Calculated properties

## 15R-SiC, substitutional W on the Si site (site 4 of 5), 1 in every 35 substituted
r2SCAN results
unit-cell parameter a: 3.089 Å
cell parameter along the c axis: 37.91 Å
mean distance between the dopant and its 4 nearest neighbours: 2.033 Å
relative change in mean atomic volume: 1.090 %

## Ti3Ge (Pm-3n)
r2SCAN results
unit-cell parameter a: 5.032 Å

## stannite Cu2ZnSiTe4 (I-42m)
r2SCAN results
unit-cell parameter a: 5.982 Å
cell parameter along the c axis: 11.88 Å
experimental value: a = 5.98, c = 11.78 Å (tetragonal)

## CaP3 (C2/m)
r2SCAN results
unit-cell parameter a: 8.656 Å
lattice constant b: 7.235 Å
cell parameter along the c axis: 5.620 Å
calculated density: 2.725 g/cc
mean nearest-neighbor separation: 2.367 Å
cell angle beta (conventional cell): 112.9 deg

## MgAgGaSe3 (Cm)
r2SCAN results
unit-cell parameter a: 12.06 Å
lattice constant b: 8.154 Å
cell parameter along the c axis: 13.77 Å

## Ta2W2MoRu5 (P2/m)
r2SCAN results
unit-cell parameter a: 6.914 Å
lattice constant b: 2.969 Å
cell parameter along the c axis: 7.462 Å

## Tl4InBr5 (I4/m)
HSE06 results
unit-cell parameter a: 10.67 Å
cell parameter along the c axis: 6.753 Å
calculated density: 5.758 g/cc
mean nearest-neighbor separation: 3.363 Å
shortest interatomic distance: 3.356 Å

## Ti2CO (I41/amd)
r2SCAN results
unit-cell parameter a: 4.274 Å
cell parameter along the c axis: 8.728 Å